Calculated properties

Crystal, Symmetry, System, Functional, Remark, ρ0λ along c [10⁻¹⁶ Ω m²]
GaTi2Sb3, P-4m2, -, r2SCAN, -, 86.62
In3Pd2Pt, P4/mmm, -, r2SCAN, -, 11.46
SrZn2Ge2, P-3m1, on the lattice of SrSn2Ge2, PBEsol, -, 20.19
RhAuZr, I4mm, -, r2SCAN, -, 22.34
AgIrSr2C, P4/mmm, -, r2SCAN, -, 8.223
ZrSc4Ag, P4/mmm, on the lattice of MgSc4Zr, r2SCAN, -, 22.30
Ni2LaP2, I4/mmm, at 2.5 GPa, PBEsol, -, 12.49
W2HfC2, R-3m, -, r2SCAN, -, 8.270
ScSbSe, P4/nmm, -, r2SCAN, -, 167.3
AlB2-type VB2, P6/mmm, -, OFR2, -, 6.225
CuNb2, P4/nmm, -, r2SCAN, -, 14.56
MoTaN, P4/nmm, -, r2SCAN, -, 83.68
Al2AgPtTi2, P-6m2, -, r2SCAN, -, 4.970
Ru2Sc3Zn, P4/mmm, -, r2SCAN, -, 9.579
Ru2SrGeP, I4mm, -, r2SCAN, -, 12.96
SnZnBaSi2, I-4m2, -, PBEsol, -, 71.87
Lu2SbO2, I4/mmm, on the lattice of La2SbO2, PBEsol, -, 17170
RhZrTi4, P4/mmm, -, r2SCAN, doubtful, 26.73
AuNi2CuN, P4/mmm, -, r2SCAN, -, 24.99
CaMgCu, I4mm, -, r2SCAN, -, 14.12
GaIr3La2, R-3m, -, r2SCAN, -, 23.33
ZnPt2LaSi2, P-3m1, -, PBEsol, -, 15.23
SnNbSc, P4/nmm, on the lattice of ScNbGe, r2SCAN, -, 13.29
GaAlNAs, R3m, -, r2SCAN, -, 111.4